formula	symmetry	theory	net magnetic moment [μB/atom]
Mo2InGaO8	Imm2	r2SCAN meta-GGA	0.17